Simulation summary

Q: What does DFT (PBEsol) give for orthorhombic Cd2S2Se3Zn3 (space group Imm2, No. 44) (+0.5% biaxial strain in the (001) plane) (remark: doubtful)?
A: The static relative permittivity is 10.5.

Task: estimate the DFT (r2SCAN) result for tetragonal AlAs2Ga2P (space group I-4m2, No. 119) (+1% uniaxial strain along [100]).
Answer: static relative permittivity 11.7

Q: What does r²SCAN+D3(BJ) give for hexagonal BaOSeZn (space group P63mc, No. 186)?
A: The static relative permittivity is 11.1.

Q: What does DFT (PBEsol) give for orthorhombic Ca2GeO4 (space group Ama2, No. 40)?
A: The static relative permittivity is 15.6.

Q: What does DFT (PBEsol) give for tetragonal Cs2HRbTe (space group P4/mmm, No. 123)?
A: The static relative permittivity is 14.8.

Task: estimate the DFT (r2SCAN) result for tetragonal BiOPSr4 (space group I4mm, No. 107).
Answer: static relative permittivity 22.0

Task: estimate the DFT (r2SCAN) result for monoclinic La3NOS2 (space group C2/m, No. 12).
Answer: static relative permittivity 17.8

Q: What does DFT (r2SCAN) give for CsSiS3 (space group P-1) (+0.75% uniaxial strain along [100])?
A: The static relative permittivity is 7.9.

Q: What does DFT (PBEsol) give for rhombohedral MgN3O6Rb (space group R3, No. 146) (on the lattice of CsMgN3O6)?
A: The static relative permittivity is 7.8.

Q: What does SOGGA11 give for AlInN2 (space group P-4m2) (+2% uniaxial strain along [100]) (remark: doubtful)?
A: The static relative permittivity is 11.0.

Task: estimate the DFT (PBEsol) result for orthorhombic Ca2MgO4Sr (space group Cmmm, No. 65).
Answer: static relative permittivity 17.3

Q: What does DFT (r2SCAN) give for TeSeO6 (space group R-3) (+2.4% uniaxial strain along [0001], other dimensions held)?
A: The static relative permittivity is 18.4.